Calculations on Ga2Cr3O8 (C2/m, #12) with r²SCAN+U (remark: the magnetic order is undecided) yield a magnetisation μ0M of 0.66 T and an energy gain of the FM state over the most stable alternative spin configuration of 0.0 meV per magnetic atom.